formula; symmetry; system; functional; remark; result
tungsten carbide; #187; WC prototype, [101̄0] compression, all other stresses zero; RPBE; -; "true stress in compression at 0.8% strain 4.78 GPa; true stress in compression at 2% strain 12.3 GPa; true stress in compression at 4% strain 25.4 GPa; true stress in compression at 6% strain 39.7 GPa; true stress in compression at 8% strain 55.0 GPa; true stress in compression at 10% strain 70.7 GPa"
titanium diboride; #191; Mn diffusion via vacancies, substitutional on the Ti site, paired with V_Ti; DFT-r2SCAN; "not checked against measurements; may not be converged with the cell's size"; solute–vacancy binding energy (positive = attractive) 0.04 eV
a-In–Ga–Zn–O with cation ratio In:Ga:Zn = 3:1:1; -; "O atom (bonded to 2 In and 1 Ga; 3.31 Å from the defect) at an O vacancy with one H 2.2 Å away (charge -1; as H on metal; the missing O was bonded to 4 In; the metals nearest to the vacant site are In at 1.8 Å, In at 2.0 Å, In at 2.4 Å, In at 2.6 Å and In at 3.7 Å)"; DFT-r2SCAN; "such values missed their lab check; a learned potential made the glass; it may ionize in a larger cell; metals trap two of the electrons, and in HSE06 such forms are almost never as stable as charge +1"; "C_Q (e²qQ/h) of ¹⁷O 4.43 MHz; EFG asymmetry parameter η 0.62"
zinc blende indium phosphide; #216; Na_{In}, total magnetic moment 1 μB for q = -1 and 0 μB for q = -2; DD-r2SCAN + one-dimensional multiphonon theory with HSE06 coupling; "from an extrapolated curve; near or past the s-wave limit, so it only shows fast capture; such values missed their lab check badly, and real capture can be far faster"; direct MPE hole capture cross section at 300 K (initial charge -2) 2.6e-14 cm²
W2N; I41/amd; Bi on W's site; RPBE on r2SCAN geometries; "not checked against measurements; the host's order may not be its lowest"; Bi impurity formation energy, referenced to bulk Bi and bulk W 3.77 eV
a-In–Ga–Zn–O with cation ratio In:Ga:Zn = 1:1:4; -; "Zn atom (bonded to 4 O; 3.01 Å from the defect) at interstitial H (charge -1; as H on metal; nearest metals Zn at 1.6 Å, Zn at 1.7 Å, In at 2.9 Å, In at 2.9 Å and Zn at 3.0 Å)"; HSE06 on r2SCAN geometries; "such values missed their lab check; a learned potential made the glass; usually not the lowest form at this charge"; ⁶⁷Zn quadrupolar coupling constant C_Q 15.5 MHz
I transfer to the surface (SiH₂I₂* → SiH₂I* + I*) on the Si-terminated (112) slab of tetragonal MoSi₂ with a preadsorbed Mo layer of 19.4 atoms nm⁻²; -; slab cell with a surface area of 1.24 nm²; optB88-vdW//rev-vdW-DF2; "the same calculation in rev-vdW-DF2 missed its lab check on clean surfaces' barriers; the surface itself rearranges; the layer rearranges into a lower form than its reference; an adsorbed state may be short-lived; the path may rise further; only an estimate, as no saddle converged; a reactant or product has no intact minimum; further bonds break past the saddle"; activation barrier for the back reaction starting from separately adsorbed products 3.68 eV
amorphous InGaZnO₄ cooled from the melt at 3 K/ps; -; "Ga atom (bonded to 4 O; 3.65 Å from the defect) at interstitial H (charge -1; as a hydroxyl; nearest metals Ga at 2.3 Å, Zn at 2.4 Å, Zn at 2.5 Å, Zn at 2.6 Å and In at 2.6 Å)"; DFT-r2SCAN; "not checked against measurements; a learned potential made the glass; it may ionize in a larger cell; metals trap two of the electrons, and in HSE06 such forms are almost never as stable as charge +1; without the cell's charged background, about 0.2 eV higher per unit of positive charge; with the core hole its sign may differ"; "initial-state Ga 1s binding energy relative to the average for gallium in the defect-free film 0.03 eV; change in the atom's initial-state Ga 1s binding energy on introducing the defect -0.07 eV"
single Sn-for-Si substitution 0.4 Å under the terminating Sc plane of ScSi(010); -; unit-cell axes c < a < b; BEEF-vdW on rescaled rev-vdW-DF2 geometries; "the same calculation in rev-vdW-DF2 missed its lab check on pure metals; reference state: run without spin, though it may be magnetic"; solute segregation energy (zero at the corresponding site 5.4 Å deep, negative where this site is more stable) -0.64 eV
A-type lanthana; -; Sr_{La}-N_{O} complex, charge +3, spin 1/2, on the O site with 4 La at a mean 2.39 Å, about C1 symmetry, nucleus: La with 7 O at 2.34 to 2.78 Å, 3.78 Å from the atom with the most spin, mean of 2 alike; r2SCAN on HSE06 geometries; -; spin-up minus spin-down electron count in the atom's Voronoi cell 0.005 electrons
La substituting for Hf at the (101) twin boundary in monoclinic HfO₂; -; Hf-site substitutional, d = 1.6 Å from the boundary plane, q = -1, 1 solute per 0.82 nm² of boundary area; DFT-r2SCAN; "not checked against measurements; no finite-size charge correction"; energy of the segregated solute minus that of the solute on a substitutional site in bulk HfO₂ -0.65 eV
CH₃CH(CH₃)OH* → CH₃CH(CH₃)O* + H* step on rhodium(111) carrying 2.5 preadsorbed N,N'-dimethylacetamidinate (Me-amd) ligands per nm²; -; 1.57 nm² cell, Me-amd: N,N'-dimethylacetamidinate; r2SCAN+rVV10//rev-vdW-DF2; "the same calculation in rev-vdW-DF2 missed its lab check on clean surfaces' barriers; any barrier to entering the layer is left out; the slab's lower magnetic state isn't used"; transition-state energy relative to the gas-phase reactant -0.32 eV
Ge(111) surface with each topmost Ge atom bonded to one H atom; -; etch step (*Ge)SiF3 → *GeF + SiF2(g) (SiF2 leaving), A_cell = 1.25 nm²; r2SCAN+rVV10; this method missed its lab check on desorption; "ΔEr (final state: separated products) 3.11 eV; desorption energy of the gas-phase product 0.38 eV"
a-In–Ga–Zn–O with cation ratio In:Ga:Zn = 1:3:2; -; "O atom (bonded to 1 In and 2 Ga; 2.81 Å from the defect) at an O vacancy holding two H (charge +2; as one H on metal and a hydroxyl; the missing O was bonded to 2 Ga and 2 Zn; nearest metals Zn at 1.5 Å, Ga at 1.9 Å, Zn at 2.2 Å, Ga at 2.3 Å and Ga at 3.3 Å)"; DFT-r2SCAN; "such values missed their lab check; a learned potential made the glass"; "C_Q (e²qQ/h) of ¹⁷O 4.87 MHz; EFG asymmetry parameter η 0.59"
a-In-Ga-O (cation ratio In:Ga = 1:2); -; "O atom (bonded to 3 Ga; 3.87 Å from the defect) at an O vacancy (charge 0; the missing O was bonded to 1 In and 2 Ga; nearest metals In at 1.6 Å, Ga at 1.7 Å, Ga at 2.4 Å, Ga at 3.2 Å and Ga at 3.7 Å)"; DFT-r2SCAN; "such values missed their lab check; a learned potential made the glass"; "C_Q (e²qQ/h) of ¹⁷O 6.66 MHz; EFG asymmetry parameter η 0.23"
sublimation Al3(C6H18PSi2)3H6(s) → Al3(C6H18PSi2)3H6(g) (C6H18PSi2 has SMILES C[Si](C)(C)[P-][Si](C)(C)C); -; molecular crystal, space group P63; rev-vdW-DF2; "this method missed its lab check on differences between like compounds; this functional's sublimation energies depend on the pseudopotentials"; "E_sub (no ZPE or thermal corrections) 169.4 kJ/mol; heat of sublimation at 298 K 165.5 kJ/mol; crystal dissociation energy into unrelaxed monomers 180.4 kJ/mol; negative of the intramolecular strain energy in the crystal -11.0 kJ/mol"
wurtzite AlN; P63mc; Ga on Al's site next to Y on Al's site, charge 0, atom: Y with 5 N at 2.16 to 2.92 Å, part of the defect; HSE06 ΔSCF on r2SCAN geometries; such values missed their lab check, which had only other elements; Y 3d core-level binding energy shift relative to substitutional Y on the Al site in charge state 0 -0.04 eV
P substituting for Ni at the coincidence interface of Pnma NiSi(010) with Ta-terminated WC-type TaN(0001); -; one solute atom per 1.42 nm², with TaN strained 3.5% and -3% to fit a 5:19 surface-cell match at 7.4° rotation; RPBE; "not checked against measurements; an idealized interface, with no sites tried inside the TaN"; E_seg at the most stable segregation site, relative to a substitutional site in bulk NiSi (negative if bound) -2.30 eV
SiO₂ (amorphous, Si-CH₃ coverage 4.1 nm⁻²); -; etch step (*O)2Si(CH3)2 + HF(g) + NH3(g) → (*O)2SiF(CH3) + CH4(g) + NH3(g) (HF replacing CH3, with NH3 as the proton's relay), Si site with initial bond lengths Si-O 1.64, 1.65 Å and Si-C 1.84, 1.85 Å, breaking the 1.84 Å bond, 1.45 nm² cell; HSE06-D3(BJ)//r2SCAN+rVV10 with a ωB97M-V cluster correction; "not checked against measurements; one patch of a glass that a learned potential made; one site of one small amorphous model"; total adsorption energy of the two co-adsorbed reactants (negative for exothermic adsorption) -1.13 eV
isolated Mo adatom at the B-type step (triangular microfacet) on Re(0001); -; -; transition-state theory on PBEsol with r2SCAN+rVV10's prefactor; the same calculation in r2SCAN+rVV10 missed its lab check on barriers; "rate constant k(25 °C) per path for hops along the step's lower edge 1.9e+07 s⁻¹; rate constant k(100 °C) per path for hops along the step's lower edge 1.9e+08 s⁻¹; rate constant k(250 °C) per path for hops along the step's lower edge 2.8e+09 s⁻¹; rate constant k(400 °C) per path for hops along the step's lower edge 1.2e+10 s⁻¹"
GaAl3P4; P-43m; Ru on Ga's site, an ordered alloy; DFT-HSE06; a charge may not be stable; lowest stable net charge -2 e
gas-phase reaction Cr(CO)5(NH3) → Cr(CO)4(NH3) + CO; -; -; a collision-limit estimate on ωB97M(2)//PBE0-D3(BJ); not checked against measurements; "log₁₀ of the upper-bound high-pressure-limit rate coefficient in s⁻¹ at 200 °C 1.3; log₁₀ of the upper-bound high-pressure-limit rate coefficient in s⁻¹ at 300 °C 4.3; log₁₀ of the upper-bound high-pressure-limit rate coefficient in s⁻¹ at 400 °C 6.4"
clean Cu₂O(111); -; "N atom (in C8H21N2Si; bonded to 2 C and Si, and to Cu of the surface) of reacted SiH2(NEt2)2 (split into C8H21N2Si (on Cu and O) and H (on Cu)), surface coverage 0.81 nm⁻²"; r2SCAN ΔSCF on r2SCAN+rVV10 geometries; "not checked against measurements; another termination may be more stable; the surface is metastable, as it has a lower form; includes a rearrangement of the slab; other products may be lower"; "N 1s core-level BE shift referenced to N bonded to 2 C and Si in the isolated BDEAS precursor 1.29 eV; initial-state part of the N 1s shift (relative to N bonded to 2 C and Si in gaseous SiH2(NEt2)2) 3.03 eV; final-state (screening) part of the N 1s shift (relative to N bonded to 2 C and Si in gaseous SiH2(NEt2)2) -1.74 eV"
diamond cubic silicon; #227; Liᵢ-Pt_{Si} complex, charge 0, spin 1/2, about C1 symmetry, nucleus: Si with 4 Si at 2.34 to 2.36 Å, 3.81 Å from the atom with the most spin; DD-PBE0 on HSE06 geometries; the ground state is unsure; spin-up minus spin-down electron count in the atom's Voronoi cell 0.031 electrons